Computed values

r2SCAN run on monoclinic Au₄HfMg in C2/m finished: interband ε2 at 0.5 eV = 33, interband ε2 at 0.75 eV = 25, interband ε2 at 1 eV = 20, interband ε2 at 1.25 eV = 16, interband ε2 at 1.5 eV = 17, interband ε2 at 2 eV = 18
r2SCAN run on rhombohedral Zn₄Au₃Ag in R3̄m finished: interband ε2 at 3 eV = 11, interband ε2 at 5 eV = 3.3
r2SCAN run on Zr2Ni2Pd in P4/mbm finished: interband ε2 at 0.5 eV = 79, interband ε2 at 0.75 eV = 60, interband ε2 at 1 eV = 36, interband ε2 at 1.25 eV = 28, interband ε2 at 1.5 eV = 28, interband ε2 at 2 eV = 20
r2SCAN run on YPtAu2 in Cmcm finished: interband ε2 at 3 eV = 11, interband ε2 at 5 eV = 7.3